- freestanding (111)-oriented monoclinic HfO2 (P21/c) thin film with a thickness of 6 cation layers, bare, doped with 2 N for O and 1 O vacancy per 49 Å² cell, dopants in the outermost cation layer: r2SCAN+rVV10 (remark: not checked against measurements) average bond-vector distortion on doping, cation layer 1 counted from the dopant side 0.40 Å, average bond-vector distortion on doping, cation layer 2 counted from the dopant side 0.10 Å, average bond-vector distortion on doping, cation layer 3 counted from the dopant side 0.02 Å, average bond-vector distortion on doping, cation layer 4 counted from the dopant side 0.01 Å, average bond-vector distortion on doping, cation layer 5 counted from the dopant side 0.00 Å, average bond-vector distortion on doping, cation layer 6 counted from the dopant side 0.00 Å
- (101) surface of α-cristobalite SiO2 with a single-silanol density of 4.9 nm⁻², C atom (bonded to 3 H and C; one of 9 alike) of intact adsorbed Ga(tBu)3, adsorbate coverage of 0.61 per nm²: r2SCAN ΔSCF on r2SCAN+rVV10 geometries (remark: its lab check passed, but had no case like this) C 1s core-level binding energy (CLBE, from the surface's pre-adsorption vacuum level, aligned to one measured peak) 289.38 eV